Compound	Space group	System	Method	Remark	Result
Ba2H2ICl	P4mm	-	r²SCAN	-	high-frequency dielectric constant ε_∞ 3.68
Y2Ga3	Cmcm	-	r²SCAN	-	crystal density 5.81 g/cm³; energy above the lowest-energy combination of other phases 0 meV atom⁻¹; cohesive energy E_c 4.12 eV atom⁻¹; electronic DOS g(E_F) 0.42 per eV per atom
La₃NRu	Pnma, orthorhombic	-	r²SCAN	-	√⟨v_F²⟩ 2.95 10⁵ m/s
alpha′-B₂CaH₈	-	-	r²SCAN	-	ΔH_f -0.38 eV atom⁻¹
La3Sb	Cmcm	-	r²SCAN	-	maximum local magnetic moment 0.12 Bohr magnetons; saturation magnetic polarisation J_s 0.04 T; abs((N_↑ − N_↓)/(N_↑ + N_↓)) at E_F 2 %
HNi₂	R3̄m, rhombohedral	-	r²SCAN	the magnetic order is undecided	maximum local magnetic moment 0.82 Bohr magnetons; saturation magnetic polarisation J_s 0.17 T; abs((N_↑ − N_↓)/(N_↑ + N_↓)) at E_F 32 %; energy gain of the FM state over the most stable alternative spin configuration -9 meV per magnetic atom
BiPb₃	Cmcm, orthorhombic	-	r²SCAN	-	average volume per atom 32.0 Å^3/atom
CaPtSn	Pnma, orthorhombic	-	r²SCAN+rVV10	-	ΔH_f -1.00 eV atom⁻¹
BNZn	P3̄m1, trigonal	species: O2	r²SCAN+rVV10	-	energy liberated on incorporation of O₂ 6.66 eV per molecule; O₂ uptake by weight in the first reaction step 17.7 %
BiSbS3	R3m	-	HSE	-	computed min. direct gap 1.25 eV
Ba₂O₉SrW₂	P1̄, triclinic	-	GGA-PBEsol	-	ΔH_f -2.76 eV atom⁻¹
Na₂O₃Pd	C2/m, monoclinic	-	HSE	-	computed min. direct gap 2.97 eV